First-principles data

KIn₅S₈ in C2/m by r2SCAN+rVV10 -> ρ 4.40 g/cm³, energy above the convex hull of competing phases -6 meV atom⁻¹, cohesive energy 3.66 eV/atom